DFT results

cubic NaF (100)/defect chalcopyrite ZnIn2Te4 (001) heterointerface, lattice match 2 / r2SCAN+rVV10 with HSE06 band edges / valence offset (film less substrate) -4.12 eV / conduction offset (film less substrate) 3.27 eV
cubic NaF (100)/trigonal MgO2H2 (0001) heterointerface / r2SCAN+rVV10 with HSE06 band edges / valence offset (film less substrate) -2.34 eV / conduction offset (film less substrate) -0.0474 eV
cubic C (110)/hexagonal AlN (11-20) heterointerface / r2SCAN+rVV10 with HSE06 band edges / valence offset (film less substrate) 2.13 eV / conduction offset (film less substrate) 1.79 eV
rhombohedral Al2O3 (0001)/rhombohedral Sb2TeSe2 (0001) heterointerface / r2SCAN+rVV10 with HSE06 band edges / valence offset (film less substrate) -1.92 eV / conduction offset (film less substrate) 5.77 eV